At the GGA-PBEsol level, Ca4N2HBr (space group R-3m) shows a Hill-averaged shear modulus G_H of 39.87 GPa, a Young's modulus (Voigt–Reuss–Hill average) of 97.24 GPa, an elastic tensor component C11 of 134.1 GPa, an elastic tensor component C12 of 36.93 GPa and an elastic tensor component C13 of 25.53 GPa.
According to DFT-LDA, Na2O (space group P4_2/mnm) has a Hill-averaged shear modulus G_H of 20.07 GPa, a Young's modulus (Voigt–Reuss–Hill average) of 52.89 GPa, an elastic tensor component C11 of 54.01 GPa, an elastic tensor component C12 of 46.85 GPa and an elastic tensor component C13 of 33.99 GPa.
At the PET-OMAD-S (machine-learned potential) level, MgCu2HfSe4 (space group I-4) shows a Hill-averaged shear modulus G_H of 13.78 GPa, a Young's modulus (Voigt–Reuss–Hill average) of 38.51 GPa, an elastic tensor component C11 of 74.75 GPa, an elastic tensor component C12 of 54.59 GPa, an elastic tensor component C13 of 56.56 GPa and an elastic tensor component C33 of 75.84 GPa.
According to PET-MAD-S 1.6 (machine-learned potential), MgZnIn2 (space group R-3m) has a Hill-averaged shear modulus G_H of 14.76 GPa, a Young's modulus (Voigt–Reuss–Hill average) of 40.02 GPa, an elastic tensor component C11 of 58.01 GPa, an elastic tensor component C12 of 34.84 GPa, an elastic tensor component C13 of 39.20 GPa and an elastic tensor component C33 of 83.48 GPa.